First-principles data

compound; symmetry; case; functional; average volume per atom [Å3/atom]
NaCaAs; F-43m; -; HSE06; 27.8
Y6Fe3Ni; Cm; -; r2SCAN; 23.9
ZnBaO; Cmcm; -; r2SCAN; 19.4
Al2S3; Cc; -; r2SCAN; 21.9
IrTiMnO6; Cmm2; -; r2SCAN+U; 10.1
Au5Ti3Sr; C2/m; -; r2SCAN; 19.1
Ni4Li5N4; P-6m2; -; r2SCAN; 12.6
ZnGe2Sb2; C2/m; -; r2SCAN+rVV10; 27.1
BaSbS2F; Pnma; -; HSE06+D3; 22.8
Cu4Y3; Immm; -; r2SCAN; 20.3
filled skutterudite Fe4BaSb12; -; -; r2SCAN; 23.3
W2InYN6; I4_1/a; -; r2SCAN; 13.1
V3LaO6; C222_1; -; r2SCAN+U; 11.5
Pd2Mn2Ti3Mg; P4/mmm; -; r2SCAN+rVV10; 14.1
In2AuPd; Cmcm; -; r2SCAN+rVV10; 18.9
CuSc2O4; P-1; -; r2SCAN; 11.9
CuFe3Ti4; Im-3m; no spin; r2SCAN; 13.0
Zr2N2Te; P-3m1; -; r2SCAN+rVV10; 16.6
Cr5Ge; Cmmm; -; r2SCAN; 13.5
Zn2BaAsP; Pnma; -; r2SCAN; 22.1
FeSb3O6; Cc; -; r2SCAN+U+rVV10; 15.4
Co2La3C3; P-62m; -; r2SCAN; 16.8
YScTe3; Pnma; -; r2SCAN+rVV10; 29.8
In3Ca3O4; P-3m1; no spin; r2SCAN; 16.8